Simulation summary

* a-In–Ga–Zn–O with cation ratio In:Ga:Zn = 2:1:1, Ga atom (with a share of the trapped electrons; neighbours O at 1.99, 2.05, 2.06 and 2.18 Å; nearest metal Ga at 2.64 Å; 1.58 Å from the defect) at an O vacancy with one H 2.1 Å away (charge -1; as H on metal; the missing O was bonded to 2 Ga and 1 Zn; the metals nearest to the vacant site are Ga at 1.6 Å, Zn at 1.9 Å, Ga at 1.9 Å, Ga at 2.7 Å and Zn at 3.4 Å): HSE06 on r2SCAN geometries (remark: such values missed their lab check; a learned potential made the glass; it may ionize in a larger cell; metals trap two of the electrons, and in HSE06 such forms are almost never as stable as charge +1) ⁷¹Ga C_Q -15.9 MHz, electric-field-gradient (EFG) asymmetry η 0.50
* hydroxylated (101) face of α-cristobalite SiO2 with 4.9 OH nm⁻² present as single silanols, band of the bend of OH bonded to Si and Y (one mode per cell) at the reacting site before the step Y-O-H* + HfCl4 → Y-O-HfCl3* + HCl (earlier: YCp3 binds at O-H and loses Cp as CpH, then H2O replaces the grafted group's Cp with OH, releasing CpH (twice)), cell area 1.6 nm²: GGA-PBEsol (remark: not checked against measurements; one OH had gained or lost an atom beforehand, which the equation doesn't show; rough, from few k-points) I_IR per cell (in-plane, x + y) 99 km/mol
* one HCl molecule on free-standing monolayer h-BN with a triangular 16-atom hole (ten B and six N) whose 12 rim atoms are replaced by O, relaxed defect not equivalent on both faces, the upper face chosen by convention: rev-vdW-DF2 on r2SCAN+rVV10 geometries (remark: r2SCAN+rVV10 missed its lab check on the few such cases measured; partly strain, at r2SCAN+rVV10's lattice constant) diffusion barrier through the layer from the upper-side physisorption well 0.098 eV
* a-In–Ga–Zn–O with cation ratio In:Ga:Zn = 3:1:2, O atom (neighbours Zn at 2.04 Å (which has 4 O), In at 2.07 Å (6 O), In at 2.24 Å (5 O), In at 2.29 Å (5 O); 2.71 Å from the defect) at an O vacancy (charge 0; the missing O was bonded to 3 In; nearest metals In at 1.3 Å, In at 1.9 Å, In at 2.6 Å, In at 3.6 Å and Zn at 3.8 Å), broadened by 1 eV, energy scale aligned to the experimental peak of ZnO: LAK with a full core hole on r2SCAN geometries (remark: not checked against measurements; a learned potential made the glass) σ_peak (O K-edge absorption, 1st of 3 peaks) 0.79 Mb, O K-edge absorption cross section at the 2nd of 3 peaks 0.84 Mb, absolute height of the 3rd of 3 oxygen K-edge absorption peaks 0.45 Mb
* layered hexagonal GaN alloyed with Zn and W (37.5% and 12.5% of the cation sublattice, respectively), flat layers imposed, stress-free, Ga24Zn18W6N48 SQS supercell, one configuration: LDA (remark: not checked against measurements; an electronic state is unsure) unit-cell dimension a 3.310 Å, lattice constant c 4.716 Å
* the reaction RuF5* → RuF4* + F* on Ru/Si-terminated CsCl-type RuSi(110) precovered with 10.3 H per nm², 0.97 nm² cell: harmonic transition-state theory on rev-vdW-DF2 (remark: this method missed its lab check on clean surfaces' barriers; the barrier may be far too high, as the path may not begin at the reactant's lowest pose; the layer rearranges into a higher form than its reference, and a lower one may exist; the barrier may be far too high, as the top wasn't joined to the reactant; no saddle, as the path falls straight to the products; may be too fast, as any rise to the separated fragments isn't counted) log10 of the reactive sticking coefficient at 300 °C, neglecting site blocking by the layer 0.0
* titanium(IV) carbide (TiC) in Fm-3m, no. 225, S trapped at a vacancy of Ti, V_Ti-trapped S, 5 Ti/6 C coordination, host C relaxed away from lattice sites, V_Ti formation counted, S delivered by H2S with H2 evolved, pure Ti reference: RPBE on rescaled r2SCAN geometries (remark: not checked against measurements) solution energy without ZPE correction 5.51 eV, solution energy with zero-point vibrational energy (ZPVE) evaluated at the r2SCAN level 5.46 eV
* B4 zinc monoxide, Cr_Zn defect, energetically preferred configuration in each charge state: HSE06 (remark: not checked against measurements) ΔV_rel (q = +1, E_F = E_V) 1.9 Å3, trace of the relaxation volume tensor for q = +1, E_F at the CBM 4.5 Å3, slope of defect formation energy vs. (001) biaxial tensile strain, charge state +1, Fermi level at VBM -68 meV/%, minimum ∂E_form/∂ε over orientations, uniaxial tension along [100] with lateral relaxation, charge state +1, Fermi level at E_v -46 meV/%, formation energy change per unit tensile strain under [100] uniaxial stress, highest value over orientations, q = +1, E_F at the valence band maximum -6 meV/%
* chlorine in-diffusion at Cu(111), Cl coverage 2.0 nm⁻², inward, lowest-energy surface site → lowest-energy site at 2.15–4.3 Å depth: rev-vdW-DF2 + harmonic transition-state theory (remark: not checked against measurements; a whole plane shifted sideways, so it may depend on the slab's size; the saddle leads to a state with a displaced host atom) log₁₀[k(200 °C)/s⁻¹] -38.8, log₁₀[k(300 °C)/s⁻¹] -29.9, log₁₀[k(400 °C)/s⁻¹] -23.7
* intermediate of the gas-phase reaction Ru(C2H5)Cp(CO)2 + Si(NH2)(OSiH3)3 → Ru(NHSi(OSiH3)3)Cp(CO)2 + C2H6, singlet, in which the incoming O or N is bound to a CO's carbon; second reactant: a molecular model of an amino group on oxide; surface modeled: silicon oxynitride: ωB97X-D3(BJ) scissile Ru–C bond distance 4.09 Å, Mayer bond order of the Ru–C bond broken in the reaction 0.03, scissile H–N bond distance 2.96 Å, Mayer bond order of the H–N bond broken in the reaction 0.00, Ru-N internuclear distance for the bond formed in going from reactants to products 2.15 Å, Mayer bond order of the Ru–N bond formed in the reaction 0.39
* Ca/Nb co-doped zinc-blende GaN (16.7% Ca and 8.33% Nb, as fractions of cation sites), stress-free, Ga36Ca8Nb4N48 SQS supercell, one configuration: r2SCAN+rVV10 (remark: not checked against measurements) unit-cell dimension a 4.640 Å
* cubic SrTiO3 in Pm-3m, Ce on Sr's site: HSE06 (remark: not checked against measurements) PL FWHM (300 K, electron capture, initial charge +2) 0.69 eV
* the reaction SiCl2I2* → SiClI2* + Cl* on Si-terminated HfSi(210) (axes b < c < a): harmonic transition-state theory on optB88-vdW//rev-vdW-DF2 (remark: the same calculation in rev-vdW-DF2 missed its lab check on barriers; a pose with a barely broken bond is lower; it probably has a faster way to split) base-10 logarithm of the forward reaction rate constant in s⁻¹ at 200 °C 11.5, base-10 logarithm of the forward reaction rate constant in s⁻¹ at 300 °C 11.8, base-10 logarithm of the forward reaction rate constant in s⁻¹ at 400 °C 12.0
* amorphous indium zinc oxide with an atomic In:Zn ratio of 2:1, In atom (bonded to 6 O; 3.18 Å from the defect) at an O vacancy holding two H (charge 0; as two H on metals; the missing O was bonded to 4 In; nearest metals In at 1.9 Å, In at 2.1 Å, In at 2.4 Å, In at 2.6 Å and In at 3.4 Å): r²SCAN (remark: such values missed their lab check, which had only other elements; a learned potential made the glass) C_Q(¹¹⁵In) -142 MHz, electric-field-gradient (EFG) asymmetry η 0.27
* C diffusion along the Σ9 (221)[1-10] STGB in fcc Ag: r²SCAN (remark: this method missed its lab check) C interstitial migration barrier along [1-10] 0.24 eV, C interstitial migration barrier along [11-4] 0.79 eV
* interstitial H near the interface of SiO2 on relaxed Si0.5Ge0.5(001), 1.0 Å deep in a-SiO2 from interface 2, 1 Ge + 1 Si bonded in charge state +1, 1 Si bonded in charge state -1: HSE06 (remark: one site in one model; this method missed its lab check; includes rebonding) configuration-coordinate difference ΔQ between the +1 and -1 charge states 8.2 amu^½ Å
* C in Fd-3m, V on C's site at the intrinsic stacking fault on (111), charge +1, relative to its site in the bulk: r2SCAN (VASP) (remark: not checked against measurements; a lower structure may be missing) relative energy of the site with local hexagonal stacking at a distance of 0.3 Å from the middle of the fault -0.481 eV, relative energy of the site with local hexagonal stacking at a distance of 1.8 Å from the middle of the fault 0.148 eV, E_site at d = 2.3 Å from the fault center (cubic layer) -0.477 eV, E_site at d = 3.9 Å from the fault center (cubic layer) 0.107 eV, E_site at d = 10.1 Å from the fault center (cubic layer) 0.000 eV
* Ta4N5 in I4/m, neutral Ta vacancy, removed Ta referred to the pure element: r²SCAN (remark: not checked against measurements) formation energy 1.90 eV
* Ru in P63/mmc, P on Ru's site, 96-site supercell: r²SCAN (remark: not checked against measurements) site preference energy over interstitial P (positive when the interstitial is less stable, any replaced atom going to the bulk) 3.02 eV
* a-In–Ga–Zn–O with cation ratio In:Ga:Zn = 2:1:2, O atom (neighbours Ga at 1.89 Å (which has 4 O), In at 2.09 Å (6 O), In at 2.25 Å (6 O); 2.84 Å from the defect) at an O vacancy holding one H (charge -1; as H on metal; the missing O was bonded to 3 In and 1 Zn; nearest metals In at 1.8 Å, In at 2.2 Å, Zn at 2.2 Å, In at 2.3 Å and Zn at 3.7 Å): r2SCAN ΔSCF (remark: not checked against measurements; a learned potential made the glass; it may ionize in a larger cell; metals trap two of the electrons, and in HSE06 such forms are almost never as stable as charge +1; without the cell's charged background, about 0.2 eV higher per unit of positive charge) O 1s XPS binding energy shift vs. the mean over O atoms in the defect-free film -0.48 eV
* otherwise H-covered Si(110), band of the bend of GeH bonded to Ge and two Si (2 modes per cell) at the reacting site before the step CH3* + H* → CH4(g) (at two bonded surface atoms (Ge-CH3 and Ge-H)), 1.3 nm² cell: rev-vdW-DF2 (remark: not checked against measurements) absolute IR intensity A per cell (E-field perpendicular to the surface) 1.2 km/mol
* oxygen vacancy close to the Si(001)–SiO2 interface in structural model 3, 5.7 Å into the amorphous SiO2 from interface 1, total charge 0, reaction: Si-Si + NH3 → Si-NH2 + H-Si: RPBE (remark: one path at one site in one model; an end point may not be fully relaxed; may include a change elsewhere in the stack; more than one step, with one saddle converged; not checked against measurements) energy of the transition state with respect to the neutral site plus free NH3 1.87 eV
* zinc-blende gallium monoarsenide, Si_As–Zn_Ga complex, charge -1, spin 1/2, about C3v symmetry, nucleus: As with 4 Ga at 2.45 to 2.48 Å, 3.95 Å from the atom with the most spin, mean of 3 alike: PBEsol on HSE06 geometries (remark: the isotropic part lacks core polarization; in a test radical the isotropic part was over 25% off the all-electron value) isotropic hyperfine coupling to arsenic-75 28.4 MHz, ⁷⁵As anisotropic hyperfine constant b (A∥ = a + 2b) 15.1 MHz
* beta-gallium sesquioxide, Li_Ga–Sn_Ga complex, charge 0, spin 1/2, on the Ga site with 6 O at a mean 2.00 Å and the Ga site with 6 O at a mean 2.00 Å, about C1 symmetry, nucleus: Ga with 6 O at 1.93 to 2.05 Å, 2.05 Å from the atom with the most spin: HSE06 (remark: the isotropic part lacks core polarization) gallium-69 hyperfine parameter along the principal axis of weakest coupling -44.1 MHz, intermediate-magnitude principal value of the ⁶⁹Ga hyperfine tensor -44.5 MHz, ⁶⁹Ga principal hyperfine coupling constant (largest in magnitude) -45.6 MHz